Simulation summary

| compound | space group | system | method | remark | theoretical energy gap [eV] |
|---|---|---|---|---|---|
| AgLiC$_{2}$ | P$\bar{6}$m2, No. 187 | - | DFT (LDA) | - | 1.22 |
| Ru$_{5}$Ta$_{2}$As (100) | Pbam, No. 55 | 13.5 Å film | DFT-HSE06 | - | 0.00 |
| Mo$_{2}$Ta$_{2}$C$_{3}$ (010) | C2/m, No. 12 | 6.2 Å film | DFT-PBEsol | - | 0.00 |
| La3Ni2Si3 | Cmcm | (110) surface, 7.6 Å film | DFT-HSE06 | - | 0.00 |
| Sc3AuAl2 | P4/mmm | (110) surface, 9.6 Å film | DFT-HSE06 | - | 0.00 |
| PtCoIr$_{2}$ (110) | P4mm, No. 99 | 3.8 Å film | vdW-DF2 | - | 0.00 |
| CuNaP$_{6}$O$_{16}$ | C2/m, No. 12 | - | DFT-HSE06 | - | 4.28 |
| W3MoCr2 | P4/mmm | (110) surface, 4.3 Å film | HSE12+SOC | - | 0.00 |
| Zn$_{2}$Hg$_{2}$CdSe$_{5}$ (100) | Imm2, No. 44 | 8.3 Å film | HISS | - | 1.99 |
| Pt$_{5}$Ta (010) | Cmmm, No. 65 | 11.8 Å film | HSE12 | - | 0.00 |
| Sn$_{2}$Pb$_{3}$SeTe$_{4}$ (100) | I4/mmm, No. 139 | 8.9 Å film | r²SCAN+rVV10 | - | 0.66 |
| Al$_{2}$CuAgSe$_{4}$ | Amm2, No. 38 | - | revTPSS | - | 0.79 |
| SnPb$_{4}$Se$_{2}$Te$_{3}$ (010) | Cm, No. 8 | 8.9 Å film | HSEsol | - | 1.39 |
| Cu$_{4}$Ge$_{2}$Te$_{3}$Se$_{3}$ | P1, No. 1 | - | r²SCAN50 | - | 2.69 |
| MoNb$_{2}$Zr | P4/mmm, No. 123 | - | DFT (LDA) | - | 0.00 |
| Ni$_{3}$Ge$_{2}$ (0001) | R$\bar{3}$m, No. 166 | 18.3 Å film | r²SCAN+rVV10 | - | 0.00 |
| Zr$_{4}$Al$_{4}$TeSe$_{3}$ | I4mm, No. 107 | - | DFT-PBEsol | - | 0.00 |
| MgBaSi | Pnma, No. 62 | - | optB88-vdW | doubtful: the gap is so narrow that the bands may be crossed or inverted | 0.14 |
| ZrICl | C2/m, No. 12 | - | HSE06+D3 | - | 1.09 |
| Zn$_{2}$Pd$_{2}$Zr (100) | P4/mbm, No. 127 | 11.0 Å film | DFT-HSE06 | - | 0.00 |
| PdV | Pnma, No. 62 | - | HISS | - | 0.00 |
| YCoSi | P4/nmm | - | DFT-PBEsol | - | 0.00 |
| Pt$_{2}$Hf | - | (101) film, about 13 Å thick ({301} on the underlying tetragonal axes) | DFT-HSE06 | - | 0.00 |
| AlGaPSb (010) | Cm, No. 8 | 8.2 Å film | DFT-r2SCAN | - | 1.36 |
| BaSc2As2 | I4/mmm | (100) surface, 6.6 Å film | DFT-PBEsol | - | 0.00 |
| Pd$_{3}$MnMg$_{2}$ (10$\bar{1}$0) | P$\bar{3}$m1, No. 164 | 3.8 Å film | DFT-r2SCAN | not the ground state | 0.00 |
| SnAuSc (10$\bar{1}$0) | P6$_{3}$mc, No. 186 | 7.8 Å film | AM05 | - | 0.00 |
| TiNb2Ge2 | P4/mbm | - | r²SCAN+rVV10 | - | 0.00 |
| ZnIn4P4S | R3m | (11-20) surface, 4.1 Å film | DFT-HSE06 | - | 2.46 |
| RhPt4Al5 | P4/m | (101) surface, 8.5 Å film | DFT-HSE06 | - | 0.00 |
| NbTa$_{11}$ (010) | Cmmm, No. 65 | 13.9 Å film | DFT-HSE06 | - | 0.00 |
| TaPd2Zn | - | (110) film, about 8 Å thick, with Pt for the outermost Pd | DFT-r2SCAN | - | 0.00 |